Simulation summary

formula	symmetry	method	CIELAB lightness L*	color coordinate a*	yellowness (b*)	CIELAB chroma C*
Rh6CuAl5	Cmmm	DFT-r2SCAN	77	1	0.00	1